When an H atom (neighbours Ga at 1.62 Å (which has 3 O), In at 2.29 Å (5 O); nearest O at 2.75 and 2.79 Å) at an O vacancy holding two H (charge +2; as one H on metal and a hydroxyl; the missing O was bonded to 2 In and 1 Ga; nearest metals Ga at 1.8 Å, In at 2.3 Å, In at 2.4 Å, Ga at 3.2 Å and In at 3.4 Å) in a-InGaZnO₄ (low density, 5.24 g/cc) is calculated with HSE06 on r2SCAN geometries (remark: such values missed their lab check, which had only other elements; a learned potential made the glass), the C_Q(²H) is 0.067 MHz and the EFG asymmetry parameter η is 0.07.

We ran r2SCAN on Cl in hcp Ru at the symmetric tilt grain boundary with boundary plane (11-22) and rotation axis [1-100] (most stable interstitial site, one solute atom per 0.95 nm²) (remark: this method missed its lab check) and found that its solute segregation energy, referenced to a substitutional site in bulk Ru (negative values favour segregation) is 0.68 eV.

When the reaction [C4H9S]* + MoO2Cl2 → Cl* + [C4H9S]MoO2Cl at a full inhibitor layer of butanethiol (bound by BuSH + OH* → C4H9S* + H2O; 2.7 per nm²) on amorphous TiO2 with 4.1 OH per nm² (1.46 nm² cell) is calculated with optB88-vdW//r2SCAN+rVV10 (remark: not checked against measurements; in the adsorbed product the ligand only bridges to the surface; one patch of a glass that a learned potential made), the ΔE_r for forming the adsorbed products from the non-interacting reactants is -1.35 eV.

We ran r2SCAN on a defect pair of B replacing Si and B replacing Si (B_Si–B_Si) in β-silicon nitride (in its lowest form at each charge) (remark: the pair may not be bound; its two charges lie on unlike sites or axes; not checked against measurements) and found that its ε(2-/-) − E_v is 1.37 eV, its pressure coefficient of the (-1/-2) charge transition level with respect to the valence band edge is 0 meV/GPa and its pressure coefficient of the (-1/-2) transition level relative to the conduction band, as depth below the CBM is 15 meV/GPa.

We ran LDA on r2SCAN+rVV10 geometries on a free-standing (110) film of 6 cation layers cut from tetragonal (P42/nmc) HfO2 (indexed on a 3.6 × 3.6 × 5.2 Å cell, with 4 H2O taken up on each face per 26 Å² cell) (remark: not checked against measurements) and found that its total energy referenced to the bulk monoclinic (P21/c) crystal and isolated H₂O molecules at T = 0 K is -406.2 meV per cation and its bulk energy of the parent phase with respect to monoclinic P21/c bulk is 114.6 meV per cation.

When Al diffusion by exchange with a vacancy in cubic tantalum carbide in Fm-3m (on C's site, paired with a vacancy of C) is calculated with RPBE on r2SCAN geometries (remark: not checked against measurements; activation energies built on it missed their lab check), the migration barrier in all three dimensions is 2.10 eV and the peak energy of the highest impurity–vacancy exchange step, measured from the most strongly bound impurity–vacancy pair is 2.09 eV.

When the reaction of adsorbed MoCl₂ with adsorbed H to give adsorbed MoCl and HCl on the Si-terminated hexagonal MoSi₂(10-11) surface is calculated with harmonic transition-state theory on optB88-vdW//rev-vdW-DF2 (remark: the same calculation in rev-vdW-DF2 missed its lab check on barriers; a bond is so stretched that an adsorbate may be little more than its pieces; the saddle is only one stage's, and another may be higher; the path may not begin at the reactant's pose; DFT didn't follow the whole path), the 200 °C forward rate constant per site at unit coverages, log10(k/s⁻¹) is 0.2, the 300 °C forward rate constant per site at unit coverages, log10(k/s⁻¹) is 2.4 and the 400 °C forward rate constant per site at unit coverages, log10(k/s⁻¹) is 4.0.

When the gas-phase dissociative ionization e⁻ + GeHMe2Cl → GeMe2Cl⁺ + H + 2 e⁻ is calculated with PBE0-D3(BJ)//ωB97X-D3(BJ) (remark: not checked against measurements), the 0 K thermochemical threshold energy is 10.31 eV.

We ran transition-state theory on r2SCAN+rVV10 on the reaction MoF6 → MoF5* + F* at a full inhibitor layer of trimethoxy(propyl)silane (bound by Si(nPr)(OMe)3 + H* → SiC5H13O2* + CH4O; 2.8 per nm²), less one molecule per cell, on amorphous SiO₂ with 4.1 OH/nm² (1.45 nm² cell, gas at 10 Pa) (remark: not checked against measurements; a product has no bond to the surface, and might desorb; an unconfirmed saddle; one patch of a glass that a learned potential made; the slab has a lower form; with estimated vibrations) and found that its log10(k_−1/s⁻¹) for the reverse step at 400 °C is 1.9.

When a single gas-phase pair of neutral Al and Sc atoms (lowest electronic state found, head-on collision, by centre-of-mass energy) is calculated with scalar-relativistic ωB97M-V (remark: not checked against measurements), the minimum interatomic separation R_min in a collision at 1000 eV is 0.4266 Å and the minimum interatomic separation R_min in a collision at 3000 eV is 0.2689 Å.

We ran DD-PBE0 on HSE06 geometries on a N antisite on the O site (N_O) in sinoite (disilicon dinitride oxide) (charge 0, spin 1/2, about Cs symmetry, nucleus: Si with 1 O at 1.62 Å and 3 N at 1.72 to 1.73 Å, 3.14 Å from the atom with the most spin, mean of 2 alike) (remark: the isotropic part lacks core polarization) and found that its ²⁹Si isotropic hf coupling (A_xx + A_yy + A_zz)/3 is 1.10 MHz and its axial spin-dipolar term b of the ²⁹Si A-tensor (A∥ = a_iso + 2b) is -0.43 MHz.

We ran B2GP-PLYP-D3(BJ)//ωB97X-D3(BJ) on the electron-induced loss of a singly charged fluorine cation from gas-phase SnF₄(PH₃) leaving neutral SnF₃(PH₃) and 2 free electrons (remark: not checked against measurements) and found that its 0 K thermochemical threshold energy is 22.05 eV.

When an interstitial F atom (Fᵢ) in cubic ScAl in Pm-3m (under 1 bar each of HF and H2, if no compound forms) is calculated with PBEsol on rescaled r2SCAN geometries (remark: not checked against measurements; beyond the dilute limit, so only a formal value), the log₁₀ solubility of F (F/host atomic ratio) at 100 °C is -1.4.

When step-free, uncovered NiAl(110) surface (CsCl prototype) (93 Å² surface cell) is calculated with LAK + Boltzmann transport (remark: the same calculation in r2SCAN missed its lab check on pure metals), the complement of the specularity parameter, 1 - p (0 for specular scattering) is 0.226, the excess resistivity × film thickness per surface, thick-film limit, mean over current directions is 3.14 μΩ cm nm, the thickness-normalized surface resistivity contribution, Δρ·t per surface, thick film, [001] current direction is 2.77 μΩ cm nm, the thickness-normalized surface resistivity contribution, Δρ·t per surface, thick film, [1-10] current direction is 3.52 μΩ cm nm, the complement of the specularity parameter, 1 - p, before structural relaxation (0 for specular scattering) is 0.185 and the Δρ·d per surface, thick-film limit, p = 0 is 13.92 μΩ cm nm.

We ran LDA on wurtzite AlN with Y on 33.3% of the cation sites ((0001) film at +2% biaxial strain, one quasi-random Al32Y16N48 cell) (remark: the same calculation in r2SCAN+rVV10 missed its lab check) and found that its electronic dielectric constant in the basal plane is 5.64 and its electronic dielectric constant along [0001] is 5.75.

When non-crystalline Ru₄₅Ta₃₀C₂₅ (melt-quenched, atoms at rest) is calculated with LDA + Kubo-Greenwood on PBEsol geometries (remark: the same calculation in r2SCAN missed its lab check on glasses; a learned potential made the glass), the residual resistivity ρ_0 is 173 uOhm cm.

We ran harmonic transition-state theory on r2SCAN+rVV10//rev-vdW-DF2 on the splitting of surface-bound Si₃H₈ into surface-bound SiH₃SiH₂SiH₂ and one hydrogen adatom on the nickel/silicon-terminated (010) face of NiSi (b the shortest axis, c the longest) (remark: the same calculation in rev-vdW-DF2 missed its lab check on barriers; an adsorbate has partly split; the barrier may be too low, as DFT didn't follow the whole path) and found that its 200 °C forward rate constant, log10(k/s⁻¹) is 10.5, its 300 °C forward rate constant, log10(k/s⁻¹) is 11.0 and its 400 °C forward rate constant, log10(k/s⁻¹) is 11.4.

When vacancy-trapped fluorine in cubic platinum in Fm-3m (vacancies in equilibrium, under 1 bar each of HF and H2, if no compound forms) is calculated with RPBE on rescaled r2SCAN geometries (remark: not checked against measurements; run without spin, though r2SCAN would give the crystal moments), the log₁₀ solubility of F (F/host atomic ratio) at 100 °C is -48.2, the log₁₀ solubility of F (F/host atomic ratio) at 400 °C is -28.3 and the log₁₀ solubility of F (F/host atomic ratio) at 800 °C is -19.0.

We ran RPBE//r2SCAN+rVV10 on NH3 adsorbed on a full inhibitor layer of aniline (bound by aniline → C6H6N* + ½ H2; 5.4 per nm²) on clean Cu(111) (1.48 nm² cell) (remark: r2SCAN+rVV10 missed its lab check on layers' densities and losses; the reference surface relaxed to a lower form) and found that its molecular adsorption energy (negative if bound) is 0.88 eV.

When Cd on C's site in 4H-SiC in P63mc (on the 2b site with 4 Si neighbours at a mean 1.88 Å) is calculated with DD-RSH-CAM (remark: a further charge may be stable), the upper limit of the stable charge-state range is 4 e.

When loss of a C atom from CHCHCC* to the Al-terminated Al₃Ti(110) surface, leaving CHCHC* + C* is calculated with rev-vdW-DF2 (remark: not checked against measurements), the reaction energy for separately adsorbed reactants and products is 0.48 eV.

When one F atom on free-standing monolayer h-BN with a four-atom hole (one N and its three neighbours) whose 6 rim atoms are replaced by O (at the transition state for passing through) is calculated with r2SCAN+rVV10, the absolute height relative to the sheet midplane is 0.02 Å, the F Bader charge is -0.12 e, the magnetic moment in the PAW sphere of F is 0.77 μB, the nearest-neighbour F(guest)–O(sheet) separation is 2.54 Å, the nearest-neighbour F(guest)–B(sheet) separation is 2.92 Å and the maximum displacement of the membrane atoms is 0.04 Å.

We ran r2SCAN on interstitial Cl in a non-crystalline In-Ga-Zn mixed oxide (In:Ga:Zn = 5:1:3 by moles of metal) (charge -1, as a chloride ion, with Cl bonded to Zn at 2.25 Å, In at 2.64 Å, Zn at 2.66 Å) (remark: a learned potential made the glass) and found that its highest harmonic vibrational frequency of the defect atoms (host fixed) is 299 cm^-1 and its Bader effective charge of that Cl is -0.68 e.

We ran rev-vdW-DF2 on fluorite-type platinum dialuminide in Fm-3m and found that its phonon cutoff frequency ν_max, excluding LO–TO splitting is 307 cm^-1, its E_ZPE is 0.038 eV/atom and its vibrational entropy S_vib(298 K), per mol f.u. is 87.4 J/(mol K).